* ScNbB4 (P6/mmm): GGA-PBEsol single-crystal elastic constant C33 435.8 GPa, single-crystal elastic constant C44 254.9 GPa, Hill-averaged Poisson ratio 0.127, vL (polycrystal) 10.38 km/s, transverse sound velocity vt of the polycrystalline aggregate 6.783 km/s, elastic Debye temperature θD 1051 K